HfMo3Se2Te6 (P3m1); LDA (remark: doubtful: it includes the strain energy of another functional's geometry); energy of formation: -0.47 eV per atom
ordered HgAlSe0.5Te1.5 (C2); SG4 (remark: doubtful: it relaxed to a cell whose proportions differ from the given one's by over 8%); energy of formation: -0.17 eV per atom
MgCo2B2 (I4/mmm); LDA; energy of formation: -0.40 eV per atom
ReW3S4Te4 (Pm); SOGGA (remark: doubtful: it includes the strain energy of another functional's geometry); energy of formation: -0.36 eV per atom